Computed values

At the PBE level, B₂AsSb (P-4m2) (+2% equibiaxial strain in (001), other strain components zero) (remark: without LO-TO splitting) shows an ω_max(Γ) of 628 cm⁻¹.